{"compound": "HfZrTaNb2N5", "space_group": "Imm2", "method": "LDA", "N(E) within ~0.4 eV of EF [states/eV per atom]": 0.372}
{"compound": "tetragonal GeSi5", "space_group": "I-4m2, #119", "system": "substitutional boron impurity at the silicon site (site 1 of 3), 1 in 25", "method": "GFN1-xTB (tight binding)", "remark": "doubtful: the k-points may have missed a band edge, or a crossing of bands", "calculated maximum bandgap in the neighbourhood of the Fermi energy [eV]": 0.450}
{"compound": "hexagonal Cs5AgSe3", "space_group": "P-62m, #189", "method": "PBE", "cell length a [angstrom]": 9.628, "c [angstrom]": 5.347, "density ρ [g/cm³]": 3.905, "average distance from each atom to its closest neighbor [angstrom]": 3.202, "average Se nearest-neighbor distance [angstrom]": 2.671}
{"compound": "orthorhombic InSbSeTe2", "space_group": "Imm2, #44", "method": "PBEsol", "formation enthalpy [eV/atom]": -0.15}